DFT results

optB88-vdW//rev-vdW-DF2 run on conversion of adsorbed N2H4 and adsorbed fluorine into adsorbed NH2NH and adsorbed HF on Ir(100) (remark: not checked against measurements) finished: ΔE of reaction with adsorbates at infinite separation = 0.11 eV
r2SCAN molecular dynamics run on HfO2, O PKA, m-phase baddeleyite, axes a < b < c, monoclinic angle 99°, bound to 3 Hf, 192-atom cell, 0 K, struck atom sent about 3° off [-100], 59° away from pointing at a bonded neighbour, with an impact parameter of 1.0 Å relative to the Hf atom 3.4 Å in front finished: peak displacement of the struck atom (35.7 eV recoil) = 2.38 angstrom
DD-PBE0 on HSE06 geometries run on ordered Hf0.5Zr0.5O2 (No. 7), complex formed by Al at the Zr position and a H interstitial, polar orthorhombic phase, Hf and Zr in alternate (001) planes, charge -1, spin 1/2, about C1 symmetry, nucleus: Zr with 7 O at 2.09 to 2.48 Å, with the most spin (remark: hardly checked against measurements for such a metal; this charge is never the stable one; much of the isotropic part may be the PAW potential's error; the isotropic part is numerically unsure by about 3 MHz; the orbital term is left out, and may be large; the isotropic part lacks core polarization) finished: isotropic component of the ⁹¹Zr hyperfine tensor = 76.3 MHz
r²SCAN run on GaAlAs2 (P-4m2) with Mg on 12.5% of the Al sites (1.4×10²¹ cm⁻³), ordered alloy, periodic array of neutral dopants, at the undoped r2SCAN lattice, no spin-orbit coupling (remark: not checked against measurements) finished: Fermi level position below the valence band maximum = 0.247 eV, CBM position above EF = 1.658 eV
r2SCAN+rVV10//rev-vdW-DF2 run on dissociation of adsorbed Rh(CH2CHCH2)(CO)2 into adsorbed Rh(CH2CHCH2)(CO) and CO on the Al/Rh-terminated RhAl(110) surface bearing 4.0 Al(CH3) per nm², A = 1.01 nm² (remark: this method puts whole depositions too far uphill; an adsorbed state may be short-lived) finished: ΔE of reaction with adsorbates at infinite separation = -0.80 eV
ωB97M(2) with measured sublimation enthalpies run on the reaction CoCp2(g) + 10 O2(g) → Co(s) + 10 CO2(g) + 5 H2(g) (remark: the same calculation in ωB97M-V missed its lab check) finished: ΔHr at 298 K = -41.93 eV
TASK on r2SCAN geometries run on Br_S-doped cubic ZnS (F-43m) at 6.25% S-site occupancy (1.6×10^21 cm^-3), periodic charge-neutral doping, pristine r2SCAN lattice constants, SOC not included (remark: not checked against measurements) finished: height of the Fermi level above the conduction band bottom for rigid-band doping of the pure crystal to the same free-electron density = 0.969 eV, density of states at the Fermi energy for a rigid-band model of the pristine host with equal electron density = 9.6e+21 per eV per cm³
r2SCAN with semicore states run on In-Zn-O in the amorphous phase (In:Zn at. ratio 5:1), O atom (bonded to 3 In at 2.04 to 2.28 Å), pristine, quenched model 6 (remark: such values missed their lab check; a learned potential made the glass) finished: ¹⁷O NMR quadrupolar coupling parameter C_Q = 4.92 MHz
B3LYP-D4/C-PCM run on the first intermediate in the aqueous cleavage of the Si-Ge bond of SiF3-Ge(SiH3)3 (a cluster model of SiGe) by water, 3 further explicit waters, in pure water, associative path; at this point: adduct finished: distance between the central Si and the leaving Ge = 2.395 angstrom, new-bond length d(Si–O) = 1.694 angstrom, bond angle between the newly attached and departing groups = 123 degrees
r2SCAN with semicore states run on Ga-Zn-O in the amorphous phase (Ga:Zn at. ratio 1:2), O atom (bonded to 1 Ga and 3 Zn at 1.87 to 2.06 Å), pristine, quenched model 4 (remark: such values missed their lab check; a learned potential made the glass) finished: ¹⁷O NMR quadrupolar coupling parameter C_Q = -2.33 MHz
r2SCAN-D4//ωB97X-D3(BJ) run on gas-phase protolysis Ti(N(CH3)2)3Cp + CH3OH → Ti(N(CH3)2)3(CH3O) + CpH (remark: the same calculation in ωB97M-V missed its lab check on transition metals' reaction enthalpies) finished: enthalpy of reaction at 298 K = -13.1 kJ mol⁻¹
transition-state theory on r2SCAN+rVV10 run on ZnSnO3 glass, reaction Zn-O + H2 → Zn-H + H-O of one molecule with one Zn-O bond, local environment of one typical 2.07 Å bond: 4 O around the attacked Zn, 3 Zn and 1 Sn around the departing O, with angles of 80°, 109° and 125° to the bond at the latter (remark: not checked against measurements; a learned potential made the glass; other bonds change too; may be several orders of magnitude too high; the search is unsure in glasses with a metal; reducing the cations instead may be far more favourable; includes the molecule's move from another atom, where it may react more easily; a higher saddle may lie on the way; no tunnelling or back reaction) finished: log10 rate coefficient (s⁻¹, molecule already at the bond, 25 °C) = -6.3